DFT results

GaN in the NaCl (B1) structure containing 45.8% scandium on the metal sites, fully relaxed, single Ga$_{26}$Sc$_{22}$N$_{48}$ SQS / r²SCAN (remark: the same calculation in HSE06 missed its lab check) / computed band-gap energy (counting any defect levels) 1.86 eV
Li-B co-doped wurtzite ZnO with 4.17% Li and 4.17% B on the cation sites, fully relaxed, single Zn$_{44}$Li$_{2}$B$_{2}$O$_{48}$ SQS / HSE06 (remark: this method missed its lab check) / computed band-gap energy (counting any defect levels) 2.57 eV
antipolar orthorhombic (Pbca) Hf0.5Zr0.5O2 with Al on 6.25% of the cation sites and compensating vacancies on 1.56% of the O sites, clamped to the polar phase's (001) plane at -3% biaxial strain, in its own lowest orientation, one quasi-random Hf15Zr15Al2O63 cell / PBEsol (remark: not checked against measurements) / computed band-gap energy (counting any defect levels) 3.60 eV
rutile TiO2 with 1 Bi for Ti and 1 F for O in 8 formula units, lowest arrangement found, stress-free, space group Cm / HSE06 on r²SCAN+rVV10 geometries (remark: not checked against measurements) / computed band-gap energy 2.92 eV
In-substituted wurtzite AlN (8.33% of all cation sites) with neighboring c-plane cation layers filled one by one, Al$_{44}$In$_{4}$N$_{48}$ supercell, zero stress / HSE06 on r²SCAN+rVV10 geometries (remark: this method missed its lab check) / computed band-gap energy (counting any defect levels) 4.52 eV
ZnO in the NaCl (B1) structure containing 33.3% calcium on the metal sites, fully relaxed, single Zn$_{32}$Ca$_{16}$O$_{48}$ SQS / HSE06 on r²SCAN+rVV10 geometries (remark: this method missed its lab check) / computed band-gap energy (counting any defect levels) 3.53 eV
lanthanum-doped Al$_{0.67}$Sc$_{0.33}$N, hexagonal BN-like polymorph with planarity enforced, 8.33% cation-site doping, in-plane lattice fixed to that of wurtzite (0001) at +1% biaxial strain, one Al$_{28}$Sc$_{16}$La$_{4}$N$_{48}$ special quasirandom structure / r²SCAN (remark: the same calculation in HSE06 missed its lab check) / computed band-gap energy (counting any defect levels) 1.51 eV
rutile-phase TiO$_{2}$ containing 2 Al in place of Ti and 1 vacant O site per 16 formula units, lowest-energy configuration found, (101) film under -1% biaxial strain, space group P1 / DD-PBE0 on r²SCAN+rVV10 geometries (remark: not checked against measurements; the rutile cell can't hold a distortion that may lower it; for one orientation of the dopants) / computed band-gap energy 3.31 eV
tetragonal P42/nmc ZrO$_{2}$ with Y substituting 12.5% of the cation sites and F substituting 6.25% of the anion sites, fully relaxed, single Zr$_{28}$Y$_{4}$O$_{60}$F$_{4}$ SQS / HSE06 on r²SCAN+rVV10 geometries (remark: not checked against measurements) / computed band-gap energy (counting any defect levels) 5.79 eV
rutile-phase TiO$_{2}$ containing 2 La in place of Ti and 1 vacant O site per 12 formula units, lowest-energy config. found, stress σ = 0, s.g. P1 / HSE06 on r²SCAN+rVV10 geometries (remark: not checked against measurements; the rutile cell is probably only metastable; the rutile cell is partly reconstructed; the rutile cell can't hold a distortion that may lower it) / computed band-gap energy 3.96 eV
layered hexagonal (held flat) Al0.75Sc0.25N with P on 8.33% of the anion sites, fully relaxed, single Al$_{36}$Sc$_{12}$P$_{4}$N$_{44}$ SQS / r²SCAN (remark: the same calculation in HSE06 missed its lab check) / computed band-gap energy (counting any defect levels) 1.50 eV
polar orthorhombic Hf$_{0.5}$Zr$_{0.5}$O$_{2}$ (space group 29) with cation-site Ga at 6.25% and compensating O vacancies on 1.56% of the O sublattice, (001) growth plane, -3% biaxial strain, disorder represented by a single quasi-random Hf$_{15}$Zr$_{15}$Ga$_{2}$O$_{63}$ supercell / r²SCAN+rVV10 (remark: not checked against measurements) / computed band-gap energy (counting any defect levels) 4.17 eV
perovskite phase of CaZrO$_{3}$, (001) film, +3% epitaxial strain, Cc phase / HSE06 on r²SCAN+rVV10 geometries (remark: not checked against measurements) / computed band-gap energy 5.93 eV
polar orthorhombic (Pca21) HfO2 with Mg on 3.12% of the cation sites and compensating vacancies on 1.56% of the O sites, (111) film at +3% biaxial strain, one quasi-random Hf31MgO63 cell, uniform polarization reversal through the tetragonal structure / HSE06 on r²SCAN+rVV10 geometries (remark: the tetragonal structure is no minimum here, so the path may pass by others) / computed band-gap energy (at the transition state) 5.75 eV
layered hexagonal (held flat) AlN with La on 16.7% of the cation sites, stress-free, one quasi-random Al40La8N48 cell / r²SCAN (remark: the same calculation in HSE06 missed its lab check) / computed band-gap energy (counting any defect levels) 2.22 eV
o-ZrO$_{2}$ (Pca2₁, polar), (111)-oriented film, +1% biaxial strain / LDA (remark: not checked against measurements) / computed band-gap energy 3.88 eV
Y,Ga-codoped polar orthorhombic (Pca2_1) Hf$_{0.5}$Zr$_{0.5}$O$_{2}$ with Y on 6.25% and Ga on 6.25% of the cation sites and compensating vacancies on 3.12% of the O sites, mechanically free, single SQS configuration Hf$_{14}$Zr$_{14}$Y$_{2}$Ga$_{2}$O$_{62}$, uniform polarization flip, spacer layers turn polar and polar layers turn into spacers / HSE06 on r²SCAN+rVV10 geometries / computed band-gap energy (at the transition state) 5.28 eV
(La,Ce):Hf$_{0.5}$Zr$_{0.5}$O$_{2}$, tetragonal P42/nmc, 12.5% La plus 6.25% Ce cation-site substitution with compensating vacancies on 3.12% of O sites, fully relaxed, single Hf$_{13}$Zr$_{13}$La$_{4}$Ce$_{2}$O$_{62}$ SQS / r²SCAN (remark: not checked against measurements; the tetragonal cell is distorted, and is tetragonal only on average) / computed band-gap energy (counting any defect levels) 1.95 eV
polar orthorhombic ZrO$_{2}$ (space group 29) with cation-site Ba at 3.12% and compensating O vacancies on 1.56% of the O sublattice, (001)-oriented film at +3% biaxial strain, single Zr$_{31}$BaO$_{63}$ special quasirandom structure, lowest unconstrained polarization-switching path found for 32 formula units / HSE06 on r²SCAN+rVV10 geometries / computed band-gap energy (at the transition state) 5.01 eV
rock salt AlN with Mg on 4.17% of the cation sites and Ta on 2.08% of the cation sites, stress-free, one quasi-random Al45Mg2TaN48 cell / LDA (remark: the same calculation in HSE06 missed its lab check) / computed band-gap energy (counting any defect levels) 2.10 eV
(La,Gd):ZrO$_{2}$, tetragonal P42/nmc, 3.12% La plus 3.12% Gd cation-site substitution with compensating vacancies on 1.56% of O sites, fully relaxed, single Zr$_{30}$LaGdO$_{63}$ SQS / r²SCAN+rVV10 (remark: not checked against measurements; 4f levels left out) / computed band-gap energy (counting any defect levels) 4.48 eV
180° domain wall parallel to (10-10) in MgS (wurtzite, P6_3mc), zigzag polarity-inversion boundary (IDB*), +3% strain along both axes perpendicular to the polar axis / r²SCAN+rVV10 (remark: not checked against measurements; small changes of the gap are unreliable) / computed band-gap energy (of a single domain, on the supercell's k-mesh) 3.73 eV / computed band-gap energy (with the walls, on the supercell's k-mesh) 3.69 eV / valence-band edge shift with respect to the single domain 0.03 eV / CBM relative to the single-domain CBM 0.00 eV
wurtzite Al0.67Sc0.33N with Y on 12.5% of the cation sites, stress-free, one quasi-random Al26Sc16Y6N48 cell / HSE06 (remark: this method missed its lab check) / computed band-gap energy (counting any defect levels) 4.26 eV
rutile TiO$_{2}$ supercell (8 formula units) with 1 Sn substituting for Ti, film of Cm symmetry, (110) orientation, epitaxially clamped to MoO$_{2}$ / PBEsol (remark: not checked against measurements) / computed band-gap energy 2.10 eV